Calculated properties

* tetragonal GaAs (gallium arsenide) in P42/mnm, (100)-oriented surface, 10.4 Å thick film: Tersoff (force field) surface energy 0.65 J/m2; vs experiment: GaAs (F-43m): surface energy = 0.76 J/m² (single crystal, (110) face, double cantilever beam)